crystal, system, method, remark, result
amorphous phase of In-Ga-Zn-O with 2:1:3 cation stoichiometry, "O atom (neighbours Ga at 1.89 Å (which has 5 O), In at 2.07 Å (5 O), In at 2.13 Å (6 O)), defect-free, quenched sample 4, 1 eV broadening, energy scale calibrated to ZnO's measured peak", LAK with a full core hole on r2SCAN geometries, not checked against measurements; a learned potential made the glass, "cross section at the 1st of 2 maxima in the O K-edge NEXAFS spectrum 1.07 Mb; σ_peak (O K-edge, 2nd of 2 peaks) 0.80 Mb"
amorphous InGaZnO4 (a-InGaZnO4), "O atom (of a hydroxyl; neighbours Ga at 1.88 Å (which has 4 O), In at 2.23 Å (6 O); H at 0.992 Å; 0.99 Å from the defect) at interstitial H (charge +1; as a hydroxyl; nearest metals Ga at 2.5 Å, Ga at 2.5 Å, In at 2.8 Å, In at 2.8 Å and Ga at 3.2 Å), 1 eV broadening, energy scale calibrated to ZnO's measured peak", r2SCAN with a full core hole, not checked against measurements; a learned potential made the glass; includes a lasting rearrangement of the glass, "cross section at the 1st of 3 maxima in the O K-edge NEXAFS spectrum 0.75 Mb; σ_peak (O K-edge, 2nd of 3 peaks) 1.53 Mb; O K-edge XANES intensity at the top of peak 3 of 3 (as a cross section) 0.45 Mb"